Calculated properties

1. bare Pt(111) surface, MoCl5 adsorbed on a full inhibitor layer of ethanol (bound by EtOH → C2H5O* + ½ H2; 4.2 per nm²), less one molecule per cell,, 1.67 nm² supercell, gas pressure 10 Pa: transition-state theory on rev-vdW-DF2//r²SCAN+rVV10 (remark: not checked against measurements; with estimated vibrations) log10 θeq of the intact molecule at 400 °C, neglecting reactions -5.5
2. OH-terminated amorphous Al2O3 (7.2 OH nm⁻²), iodoethane adsorbed, 1.11 nm² supercell, gas pressure 10 Pa: transition-state theory on ωB97M-V//r²SCAN+rVV10 (remark: not checked against measurements; one patch of a glass that a learned potential made; the slab has a lower form) log10 θeq of the intact molecule at 250 °C, neglecting reactions -6.4
3. clean TiN (100) facet, WF6 adsorbed on a full inhibitor layer of bis(dimethylamino)dimethylsilane (bound by SiMe2(NMe2)2 → SiC4H12N* + C2H6N*; 1.1 per nm²), less one molecule per cell,, 1.78 nm² supercell, gas pressure 10 Pa: transition-state theory on optB88-vdW//r²SCAN+rVV10 (remark: not checked against measurements; its electronic state is in doubt; with estimated vibrations) log10 θeq of the intact molecule at 400 °C, neglecting reactions 0.0
4. bare W(110) surface, MoCl5 adsorbed on a full inhibitor layer of iodoethane (bound by EtI → C2H4* + I* + ½ H2; 2.7 per nm²), less one molecule per cell,, 1.48 nm² supercell, gas pressure 10 Pa: transition-state theory on optB88-vdW//r²SCAN+rVV10 (remark: not checked against measurements; the inhibitors move aside, over an unknown barrier; the reference layer relaxed to a lower form; with estimated vibrations) log10 θeq of the intact molecule at 400 °C, neglecting reactions 0.0
5. a-Si3N4 surface bearing 4.3 NH2 groups and 4.3 NH groups per nm², (ethylcyclopentadienyl)(pyrrolyl)ruthenium adsorbed on a full inhibitor layer of acetic acid (bound by AcOH + NH2* → C2H3O2* + NH3; 4.3 per nm²), 1.16 nm² supercell, gas pressure 10 Pa: transition-state theory on rev-vdW-DF2//r²SCAN+rVV10 (remark: not checked against measurements; one patch of a glass that a learned potential made; the slab has a lower form; with estimated vibrations) log10 θeq of the intact molecule at 250 °C, neglecting reactions -7.7
6. amorphous SiO2 with 4.1 OH per nm², tricarbonyl(1,3-cyclohexadiene)ruthenium adsorbed on a full inhibitor layer of acetic acid (bound by AcOH + OH* → C2H3O2* + H2O; 3.4 per nm²), 1.45 nm² cell, gas at 10 Pa: transition-state theory on rev-vdW-DF2//r²SCAN+rVV10 (remark: not checked against measurements; one patch of a glass that a learned potential made; the slab has a lower form; with estimated vibrations) log10 θeq of the intact molecule at 250 °C, neglecting reactions -8.9
7. bare Ru(0001) surface, (cyclopentadienyl)tris(dimethylamido)hafnium adsorbed on a full inhibitor layer of thiophene (bound by thiophene → C4H4S*; 2.5 per nm²), less one molecule per cell,, 1.57 nm² supercell, gas pressure 10 Pa: transition-state theory on rev-vdW-DF2//r²SCAN+rVV10 (remark: not checked against measurements; with estimated vibrations) log10 θeq of the intact molecule at 250 °C, neglecting reactions -9.4
8. amorphous HfO2 with 6.7 OH per nm², hexafluoroacetylacetone (enol) adsorbed, 1.19 nm² cell, gas at 10 Pa: transition-state theory on ωB97M-V//r²SCAN+rVV10 (remark: not checked against measurements; one patch of a glass that a learned potential made) log10 θeq of the intact molecule at 250 °C, neglecting reactions -2.7